Calculated properties

Within r²SCAN + T-matrix, bromine replacing oxygen in magnesium monoxide (MgO) (net charge +1 e) (remark: not checked against measurements; the defect's scattering is probably a little low; a weak resonance can come from the cell's size) is found to have a phonon-scattering resonance frequency f<sub>res</sub> of 5.1 THz.
Within ωB97M-V//ωB97X-D3(BJ), the gas-phase dissociation CuCl(SMe2)⁺ → Cu(SMe2) + Cl⁺ (remark: not checked against measurements; the double hybrid and the other functionals disagree) is found to have a 0 K dissociation energy of 9.17 eV.
A top Sn atom (originally bonded to 5 O and 1 F) on fluorinated rutile SnO<sub>2</sub>(110) slab with 9.3 surface F per nm² (1.29 nm² supercell) was studied in r²SCAN+rVV10 (remark: sensitive to the slab's thickness), where its Sn Bader charge equals 2.65 e and its shortest bond length between the Sn atom and the surface equals 2.09 Å.
A Ga atom (bonded to 4 O; to 5 O without the defect; 3.62 Å from the defect) at interstitial H (charge +1; as a hydroxyl; nearest metals Ga at 2.3 Å, Zn at 2.4 Å, Ga at 2.7 Å, Zn at 2.9 Å and Ga at 3.6 Å) in amorphous In-Ga-Zn-O (In:Ga:Zn = 1:1:2) was studied in DFT-r2SCAN (remark: not checked against measurements; a learned potential made the glass; without the cell's charged background, about 0.2 eV higher per unit of positive charge; with the core hole its sign may differ), where its ΔE<sub>B</sub>(Ga 1s, initial state) with respect to the pristine-film Ga average equals -0.13 eV and its Ga 1s binding energy shift in the initial-state approximation, relative to the same atom without the defect equals 0.08 eV.
the gas-phase dissociation SH⁺ → S⁺ + H was studied in ωB97M-V//ωB97X-D3(BJ) (remark: not checked against measurements), where its 0 K dissociation energy equals 3.67 eV.
An O atom (bonded to 2 In, 1 Ga and 1 Zn; to 2 In and 2 Ga without the defect; 2.44 Å from the defect) at an O vacancy holding two H (charge 0; as two H on metals; the missing O was bonded to 1 In and 2 Ga; nearest metals Ga at 2.0 Å, Ga at 2.0 Å, In at 2.4 Å, Zn at 2.9 Å and Zn at 3.0 Å) in glassy InGaZnO<sub>4</sub> was studied in DFT-r2SCAN (remark: not checked against measurements; a learned potential made the glass; with the core hole its sign may differ), where its ΔE<sub>B</sub>(O 1s, initial state) with respect to the pristine-film O average equals 0.20 eV and its O 1s binding energy shift in the initial-state approximation, relative to the same atom without the defect equals 0.22 eV.
the entrance-channel complex of the gas-phase Al(CH<sub>3</sub>)<sub>3</sub> + CH<sub>3</sub>OH → Al(CH<sub>3</sub>O)(CH<sub>3</sub>)<sub>2</sub> + CH<sub>4</sub> protolysis (multiplicity = 1) was studied in ωB97M-V//ωB97X-D3(BJ) (remark: not checked against measurements), where its enthalpy at 298 K with respect to the infinitely separated reactants equals -79.3 kJ/mol.
Within one-shot HSE06 on r²SCAN+rVV10 orbitals and geometries, a t-ZrO<sub>2</sub> (110) slab in vacuum (P42/nmc, 6 cation layers) (H<sub>2</sub>O adsorbed on both surfaces at 3 per 26 Å² each, indexed to lattice parameters 3.6, 3.6 and 5.2 Å) (remark: not checked against measurements; some molecules are loosely bound and turn easily; sensitive to the arrangement of H) is found to have a change in ionization potential relative to the bare film (from the bulk VBM, averaged over both surfaces) of -1.92 eV.
gaseous SiMe3(nBu) (name: butyltrimethylsilane) was studied in binary-encounter-Bethe (BEB) theory on Hartree-Fock orbitals with an ωB97M-V threshold (remark: not checked against measurements), where its electron-impact total ionization cross section (TICS) at 70 eV equals 22.6 Å², its electron-impact total ionization cross section (TICS) at 100 eV equals 21.9 Å², its electron-impact total ionization cross section (TICS) at 200 eV equals 17.1 Å², its electron-impact total ionization cross section (TICS) at 500 eV equals 9.93 Å² and its electron-impact total ionization cross section (TICS) at 1000 eV equals 5.98 Å².
Within ωB97M-V/SMD//B3LYP-D4, TS2 for cleavage of the Si–O bond of the SiO<sub>2</sub> model cluster Si(OSiH<sub>3</sub>)(OH)<sub>2</sub>-OSiH<sub>3</sub> by HF in water (3 further explicit waters, etchant at 1 mol/L, associative path; at this point: H transfer) is found to have a Wiberg bond order between the central Si and the leaving O of 0.45, a partial charge on the central Si from IAO population analysis of 1.91 e and an IAO-derived partial atomic charge on the O being displaced of -0.92 e.
the fcc-Rh(111)/melt-quenched-W<sub>2</sub>C/fcc-Rh(111) stack with a barrier of about 10 Å (mean of 3 small samples, listed from the bottom up, close-packed rows parallel, the two leads aligned) was studied in r²SCAN + Landauer transport (remark: this method missed its lab check on sharp joins of pure metals; a learned potential made the glass; it has moments that may be an artifact), where its resistance–area product (RA) equals 2.58 fΩ m².
Within DFT-HSE06, tetragonal (P42/nmc) HfO<sub>2</sub> co-doped with 12.5 at.% Gd and 12.5 at.% Ta (cation basis) (unstressed, disorder represented by a single Hf<sub>24</sub>Gd<sub>4</sub>Ta<sub>4</sub>O<sub>64</sub> quasirandom cell) (remark: the same calculation in r2SCAN+rVV10 missed its lab check; the tetragonal cell is distorted, and is tetragonal only on average) is found to have a direction-averaged clamped-strain static permittivity of 31.9, an ε<sub>min</sub>^S (static, smallest principal value) of 26.1, an intermediate principal static κ at fixed strain of 33.3 and a largest principal static ε<sub>r</sub> at constant strain of 36.4.
Within optB88-vdW//r²SCAN+rVV10, the reaction Zr(NMe2)4 → C8H23N4Zr* + H* (by C-H scission, on the surface's metal atoms; Zr(NMe2)4 = tetrakis(dimethylamido)zirconium) at a full inhibitor layer of aniline (bound by aniline → C6H6N* + ½ H2; 4.5 per nm²) on bare TiN(100) surface (surface cell area 1.78 nm²) (remark: not checked against measurements; a higher saddle may lie on the way; an unconfirmed saddle; its electronic state is in doubt) is found to have an activation energy from the adsorbed state of 3.02 eV.
aqueous Si-F hydrolysis on post-halogen-etch Si (Si(SiH<sub>3</sub>)<sub>3</sub>-F cluster) with H<sub>3</sub>O⁺ as the acid (no further explicit waters, etchant at 1 mol/L, direct path with no adduct) was studied in B3LYP-D4/C-PCM (remark: this method missed its lab check; with so few waters the separated reactants lie too high, so the etchant seems too reactive), where its increase in Gibbs energy at 25 °C across the pair of points setting the barrier in ωB97M-V equals 165.5 kJ/mol.
Within LAK, hcp caesium (crystal structure from r2SCAN) is found to have a ballistic conductance per unit area across the (0001) plane of 0.236 ×10¹⁵ S/m², a ballistic conductance per unit area across the (10-10) plane of 0.233 ×10¹⁵ S/m², a ballistic conductance per unit area across the (11-20) plane of 0.239 ×10¹⁵ S/m² and a ballistic conductance per unit area across the (10-11) plane of 0.232 ×10¹⁵ S/m².
Within RPBE on rescaled rev-vdW-DF2 geometries, subsurface interstitial O under the Ir(111) surface (the most weakly bound atom of an adsorbed layer of 10.3 O atoms/nm² (6 per cell), with the others left on the surface, most stable site 2.15 to 4.3 Å deep) (remark: the same calculation in rev-vdW-DF2 missed its lab check on pure metals) is found to have an energy referenced to oxygen adsorbed on the surface of 3.06 eV.
InCl<sub>3</sub> on the bare NiAl(110) surface (molecularly adsorbed at 1.08 per nm²) was studied in vdW-DF2 (remark: the same calculation in r2SCAN+rVV10 missed its lab check; counts from the monomer, though the vapour can be largely dimers), where its adsorption energy (negative if bound) equals -2.03 eV.
Within transition-state theory on rev-vdW-DF2//r²SCAN+rVV10, the reaction N-H* + AlMe3 → N-AlMe2* + CH4 (first ligand exchange) on β-Si<sub>3</sub>N<sub>4</sub>(0001) substrate with reactive-site densities of 6.0 NH<sub>2</sub>/nm² and 6.0 NH/nm² (1.50 nm² supercell) (remark: r2SCAN+rVV10 missed its lab check on barriers) is found to have a log10 of the number of barrier crossings per second per free site from the gas at 1 Torr, 200 °C of 1.3, a log10 of the number of barrier crossings per second per free site from the gas at 1 Torr, 300 °C of 0.9, a log10 of the number of barrier crossings per second per free site from the gas at 1 Torr, 400 °C of 0.7, a common logarithm of the rate constant in s⁻¹ for the adsorbed reactant to cross the barrier at 100 °C of -0.9, a common logarithm of the rate constant in s⁻¹ for the adsorbed reactant to cross the barrier at 200 °C of 2.0 and a common logarithm of the rate constant in s⁻¹ for the adsorbed reactant to cross the barrier at 300 °C of 3.8.
Within binary-encounter-Bethe (BEB) theory on Hartree-Fock orbitals with an ωB97M-V threshold, gaseous Cu(acac)2 (name: bis(acetylacetonato)copper) (remark: not checked against measurements; Hartree-Fock's electronic state may differ from DFT's) is found to have an electron-impact total ionization cross section (TICS) at 70 eV of 29.0 Å², an electron-impact total ionization cross section (TICS) at 100 eV of 29.3 Å², an electron-impact total ionization cross section (TICS) at 200 eV of 24.6 Å², an electron-impact total ionization cross section (TICS) at 500 eV of 15.3 Å² and an electron-impact total ionization cross section (TICS) at 1000 eV of 9.50 Å².
BO* on Al/Co-terminated CoAl(110) was studied in rev-vdW-DF2 (remark: this method missed its lab check), where its E<sub>form</sub> (ref. BH<sub>3</sub>(g), H<sub>2</sub>O(g), H<sub>2</sub>(g)) equals -2.43 eV.
Intact adsorbed Si2H6 on clean C54 TiSi<sub>2</sub>(001) surface (adsorbed at an areal density of 0.64/nm²) was studied in r²SCAN on r²SCAN+rVV10 geometries (remark: the thin slab distorts; the surface is metastable, as it has a lower form; partly dissociated, with a bond stretched by over 18%; at best metastable, as a reacted form is lower), where its work function after adsorption equals 4.03 eV.
Within harmonic transition-state theory on r²SCAN+rVV10//rev-vdW-DF2, the reaction SiClN(CH3)2* → SiN(CH3)2* + Cl* on Si-terminated ZrSi2(021) (axes c < a < b) (remark: the same calculation in rev-vdW-DF2 missed its lab check on barriers; the barrier may be too low, as DFT didn't follow the whole path) is found to have a log10 of the rate constant of the forward reaction in s⁻¹ at 200 °C of 11.1, a log10 of the rate constant of the forward reaction in s⁻¹ at 300 °C of 11.6, a log10 of the rate constant of the forward reaction in s⁻¹ at 400 °C of 11.9 and a log₁₀(k_−1/s⁻¹), reverse step, per site with θ = 1 for each reacting adsorbate, T = 300 °C of 2.5.
Within DFT-r2SCAN, an O atom (bonded to 4 Ga; 3.50 Å from the defect) at an O vacancy (charge +2; the missing O was bonded to 3 Ga; nearest metals Ga at 2.1 Å, Ga at 2.4 Å, Ga at 3.0 Å, Ga at 3.2 Å and Ga at 3.5 Å) in amorphous Ga2O3 (remark: not checked against measurements; a learned potential made the glass; the structure isn't a minimum in HSE06; includes a lasting rearrangement of the glass; without the cell's charged background, about 0.2 eV higher per unit of positive charge; with the core hole its sign may differ) is found to have a ΔE<sub>B</sub>(O 1s, initial state) with respect to the pristine-film O average of 0.33 eV and an O 1s binding energy shift in the initial-state approximation, relative to the same atom without the defect of 0.04 eV.
Within DFT-r2SCAN, aluminum(III) oxide (Al<sub>2</sub>O<sub>3</sub>) [R-3c, No. 167] (corundum-type, under uniaxial compressive stress along [2-1-10]) is found to have a compressive true stress σ<sub>true</sub> at 12% compressive strain of 45.2 GPa, a compressive true stress σ<sub>true</sub> at 13% compressive strain of 45.1 GPa and a compressive true stress σ<sub>true</sub> at 14% compressive strain of 37.1 GPa.
Within CCSD(T)//PBE0-D3(BJ), the gas-phase reaction AlI3 + H2O → AlI2(OH) + HI (remark: not checked against measurements) is found to have a ΔH_298K for the reaction of 7.5 kJ/mol.
Within DFT-PBEsol, the band of the O-H stretch of hydrogen-bonded OH bonded to Si (the higher in wavenumber of 2 such; one mode per cell) at the reacting site before the step O-H* + Hf(NEtMe)4 → O-Hf(NEtMe)3* + HNEtMe on amorphous SiO<sub>2</sub> with a surface OH density of 4.1 nm⁻² (1.5 nm² surface cell) (remark: not checked against measurements; one small patch, and a learned potential made the glass; rough, from few k-points) is found to have a per-cell infrared absorption intensity summed over x and y in the surface plane of 650 km/mol.
an extra Ru atom in amorphous silicon oxycarbide with 9% C and no H (charge -1, Fermi level at mid-gap, mean over cells' lowest sites) was studied in PBEsol on r²SCAN geometries (remark: not checked against measurements; the glass is a bond-switching model), where its solution energy with respect to elemental bulk Ru equals 4.41 eV and its solution energy relative to an isolated Ru atom equals -3.36 eV.
gaseous TiCp(OMe)2 (name: (cyclopentadienyl)dimethoxotitanium) was studied in PBE0-D3(BJ)//ωB97X-D3(BJ) (remark: not checked against measurements), where its ionisation energy (vertical) equals 6.54 eV and its AIE equals 6.37 eV.
NiCp2 adsorbed on bare cubic TaN(100), distorted (molecularly adsorbed at 0.65 per nm²) was studied in r²SCAN+rVV10 (remark: partly dissociated, with a bond stretched by over 18%; the thin slab distorts; the surface is metastable, as it has a lower form), where its shortest bond length between an C atom of the adsorbate and an Ta atom of the surface equals 2.52 Å, its shortest bond length between an Ni atom of the adsorbate and an Ta atom of the surface equals 2.60 Å, its shortest bond length between an Ni atom of the adsorbate and an N atom of the surface equals 1.90 Å, its largest change in Ni-C bond length on adsorption equals 1.667 Å and its largest change in carbon-carbon bond length on adsorption equals 0.039 Å.
LiPd [P-6m2, No. 187] was studied in TASK (remark: not checked against measurements), where its resistivity–mean free path product for transport along a, constant-λ approximation equals 9.32 ×10⁻¹⁶ Ω m², its ρ₀λ product along c (constant mean free path approximation) equals 38.1 ×10⁻¹⁶ Ω m² and its ρλ averaged over directions at constant λ equals 12.5 ×10⁻¹⁶ Ω m².
A free-standing 0.81 nm diameter [110] nanowire of zirconium(III) nitride (ZrN) [Fm-3m, No. 225] (Zr<sub>7</sub>N<sub>7</sub> per period, 14 atoms in total) was studied in DFT-r2SCAN (remark: this method missed its lab check on elements' work functions; magnetic here, unlike the bulk, perhaps spuriously), where its WF equals 3.52 eV.
Within r²SCAN+rVV10, La,Ti-codoped m-Hf<sub>0.5</sub>Zr<sub>0.5</sub>O<sub>2</sub> (P21/c), 6.25% La and 3.12% Ti per cation site, compensating V_O on 1.56% of O sites (unstressed, disorder represented by a single Zr<sub>15</sub>Hf<sub>14</sub>La<sub>2</sub>TiO<sub>63</sub> quasirandom cell) is found to have an effective coordination number of lanthanum of 6.6, an average first-shell bond length of La of 2.372 Å, an effective coordination number of hafnium of 6.6, an average first-shell bond length of Hf of 2.127 Å, an effective coordination number of zirconium of 6.6 and an average first-shell bond length of Zr of 2.141 Å.